Computed values

When Cl_O in amorphous In-Zn oxide (In:Zn = 1:3) (at an O site originally bonded to Zn at 2.02 Å, In at 2.11 Å, In at 2.11 Å, In at 2.45 Å) is calculated with DFT (r2SCAN) (remark: a learned potential made the glass; not checked against measurements; one site in one model), the reaction energy for filling the oxygen vacancy with ½Cl2 (charge state +2 → +1, Fermi level at the CBM, negative if favorable) is -0.80 eV.
When F_O in amorphous In-Ga oxide (In:Ga = 1:5) (at an O site originally bonded to Ga at 1.84 Å, Ga at 1.87 Å, In at 2.09 Å) is calculated with hybrid DFT (HSE06) (remark: a learned potential made the glass; not checked against measurements; one site in one model; includes a lasting rearrangement of the glass), the reaction energy for filling the oxygen vacancy with ½F2 (charge state 0 → +1, Fermi level at the CBM, negative if favorable) is -4.56 eV.